Computed values

Al2LiSiBr11 in P1, #1 by r2SCAN → net magnetization 0.00 μB/atom